DFT results

Q: What does r²SCAN give for tetragonal KGaSiS4 (I-4)?
A: The crystal density is 2.526 g/cc, the nearest-neighbor distance averaged over all atoms is 2.292 Å, the a-axis lattice constant is 6.516 Å, the length of lattice vector c is 8.212 Å and the average nearest-neighbor distance at the 4-coordinate Si site is 2.133 Å.

Q: What does r²SCAN give for hexagonal Sc3RuIr2Al3 intermetallic (P-62m)?
A: The crystal density is 7.743 g/cc, the nearest-neighbor distance averaged over all atoms is 2.664 Å, the a-axis lattice constant is 7.330 Å, the length of lattice vector c is 3.232 Å and the average nearest-neighbor distance at the 12-coordinate Al site is 2.914 Å.

Q: What does PBEsol give for orthorhombic Ti5Fe3 intermetallic (Cmmm)?
A: The crystal density is 6.388 g/cc, the nearest-neighbor distance averaged over all atoms is 2.555 Å, the a-axis lattice constant is 5.994 Å, the cell length b is 8.346 Å, the length of lattice vector c is 4.229 Å and the average nearest-neighbor distance at the 12-coordinate Ti site is 2.708 Å.

Task: estimate the HSE06 result for monoclinic InGaAl2BAs5 (Cm).
Answer: crystal density 4.766 g/cc, nearest-neighbor distance averaged over all atoms 2.327 Å, a-axis lattice constant 20.62 Å, cell length b 3.917 Å, length of lattice vector c 5.586 Å and lattice angle β of the conventional cell 105.5 degrees

Task: estimate the HSE06 result for cubic lithium platinum bromide Li2PtBr6 (Fm-3m).
Answer: crystal density 4.355 g/cc, nearest-neighbor distance averaged over all atoms 2.708 Å, a-axis lattice constant 10.16 Å and average first-shell bond length around the Br site 2.455 Å

Q: What does r²SCAN give for cubic vanadium aluminum nitride V7AlN2 (Fm-3m)?
A: The crystal density is 5.701 g/cc, the nearest-neighbor distance averaged over all atoms is 2.119 Å, the a-axis lattice constant is 7.827 Å and the average first-shell bond length around the V site is 2.362 Å.

Q: What does r²SCAN give for hexagonal zirconium molybdenum silicide ZrMoSi (P-62m)?
A: The crystal density is 7.089 g/cc, the nearest-neighbor distance averaged over all atoms is 2.640 Å, the a-axis lattice constant is 7.061 Å, the length of lattice vector c is 3.503 Å and the shortest interatomic distance involving Mo is 2.519 Å.

Task: estimate the r²SCAN result for Rh3Ni3Ag2Al8 (P4/mmm).
Answer: crystal density 7.092 g/cc, nearest-neighbor distance averaged over all atoms 2.573 Å, a-axis lattice constant 4.170 Å, length of lattice vector c 12.34 Å and average nearest-neighbor distance at the 8-coordinate Ag site 2.628 Å

Task: estimate the r²SCAN result for CrRh (Pm-3m).
Answer: crystal density 9.315 g/cc, nearest-neighbor distance averaged over all atoms 2.618 Å, a-axis lattice constant 3.023 Å and shortest interatomic distance involving Rh 2.618 Å

Experiment gives SrLaGaO4 (K2NiF4 type, I4/mmm) a density of 6.388 g/cm³.
Q: What does r²SCAN give for tetragonal strontium lanthanum gallium oxide SrLaGaO4 (I4mm)?
A: The crystal density is 6.423 g/cc, the nearest-neighbor distance averaged over all atoms is 2.114 Å, the a-axis lattice constant is 3.849 Å, the length of lattice vector c is 12.57 Å and the average nearest-neighbor distance at the 6-coordinate Ga site is 1.984 Å.

Q: What does PBEsol give for Fe5MnPd4 (Cmmm)?
A: The crystal density is 9.674 g/cc, the nearest-neighbor distance averaged over all atoms is 2.621 Å, the a-axis lattice constant is 3.672 Å, the cell length b is 18.86 Å, the length of lattice vector c is 3.768 Å and the average nearest-neighbor distance at the 12-coordinate Mn site is 2.633 Å.

Task: estimate the PBEsol result for hexagonal LuHgPb intermetallic (P6_3/mmc) (remark: doubtful: the cell's symmetry or starting geometry may have kept it from a lower structure).
Answer: crystal density 13.11 g/cc, nearest-neighbor distance averaged over all atoms 3.056 Å, a-axis lattice constant 5.088 Å, length of lattice vector c 6.584 Å and average nearest-neighbor distance at the 14-coordinate Lu site 3.357 Å

Task: estimate the HSE06 result for In5AgSeS7 (R3m).
Answer: crystal density 4.994 g/cc, nearest-neighbor distance averaged over all atoms 2.543 Å, a-axis lattice constant 7.732 Å, length of lattice vector c 18.98 Å and average first-shell bond length around the In site 2.632 Å

When MnB4 (monoclinic) is measured, the density is 4.45 g/cm³ (theoretical density from lattice).
Task: estimate the r²SCAN result for orthorhombic manganese boride MnB4 (Immm).
Answer: crystal density 4.481 g/cc, nearest-neighbor distance averaged over all atoms 1.773 Å, a-axis lattice constant 2.947 Å, cell length b 4.619 Å, length of lattice vector c 5.346 Å and average nearest-neighbor distance at the 12-coordinate Mn site 2.140 Å

Q: What does r²SCAN+D3(BJ) give for AlOBr (Pmmn)?
A: The crystal density is 4.147 g/cc, the nearest-neighbor distance averaged over all atoms is 2.059 Å, the a-axis lattice constant is 3.277 Å, the cell length b is 3.605 Å, the length of lattice vector c is 8.330 Å and the average nearest-neighbor distance at the 4-coordinate Al site is 1.935 Å.

Task: estimate the r²SCAN result for triclinic cesium silver zirconium selenide Cs2Ag2ZrSe4 (P1).
Answer: crystal density 4.874 g/cc, nearest-neighbor distance averaged over all atoms 2.789 Å, a-axis lattice constant 7.890 Å, cell length b 8.762 Å and length of lattice vector c 9.747 Å

Task: estimate the HSE06 result for cubic francium palladium fluoride Fr2PdF6 (Fm-3m).
Answer: crystal density 5.496 g/cc, nearest-neighbor distance averaged over all atoms 2.222 Å, a-axis lattice constant 9.304 Å and average nearest-neighbor distance at the 6-coordinate Pd site 1.910 Å

Task: estimate the PBEsol result for orthorhombic beryllium cadmium zinc selenide BeCdZnSe3 (Imm2).
Answer: crystal density 5.282 g/cc, nearest-neighbor distance averaged over all atoms 2.384 Å, a-axis lattice constant 3.926 Å, cell length b 3.927 Å, length of lattice vector c 17.28 Å and average nearest-neighbor distance at the 4-coordinate Be site 2.285 Å

Task: estimate the r²SCAN result for monoclinic palladium molybdenum oxide PdMoO4 (P2/c).
Answer: crystal density 6.425 g/cc, nearest-neighbor distance averaged over all atoms 1.883 Å, a-axis lattice constant 4.702 Å, cell length b 5.915 Å, length of lattice vector c 4.952 Å and lattice angle β of the conventional cell 91.66 degrees

Task: estimate the PBEsol result for monoclinic CsTlIn2ICl3 (Pm).
Answer: crystal density 4.590 g/cc, nearest-neighbor distance averaged over all atoms 2.977 Å, cell length b 4.522 Å, length of lattice vector c 8.739 Å, lattice angle β of the conventional cell 107.9 degrees and average nearest-neighbor distance at the 6-coordinate Cs site 3.500 Å

As measured, CoIn2 (CuMg2 type, Fddd) at ambient pressure has a density of 8.68 g/cm³.
Task: estimate the r²SCAN result for CoIn2 (P6222) (at 7.5 GPa).
Answer: crystal density 9.473 g/cc, nearest-neighbor distance averaged over all atoms 2.634 Å and shortest interatomic distance involving Co 2.608 Å

Q: What does r²SCAN give for tetragonal lithium lanthanum yttrium sulfide Li2LaYS4 (I-4m2)?
A: The crystal density is 3.447 g/cc, the nearest-neighbor distance averaged over all atoms is 2.760 Å, the a-axis lattice constant is 5.575 Å, the length of lattice vector c is 11.47 Å and the average nearest-neighbor distance at the 6-coordinate La site is 2.824 Å.

Q: What does r²SCAN give for orthorhombic BaPdSn2 intermetallic (Pnma)?
A: The crystal density is 7.369 g/cc, the nearest-neighbor distance averaged over all atoms is 2.924 Å, the a-axis lattice constant is 8.904 Å, the cell length b is 7.498 Å, the length of lattice vector c is 6.497 Å and the shortest interatomic distance involving Pd is 2.790 Å.

Task: estimate the r²SCAN result for InGeTe2 (Fd-3m).
Answer: crystal density 6.481 g/cc, nearest-neighbor distance averaged over all atoms 3.026 Å and a-axis lattice constant 12.20 Å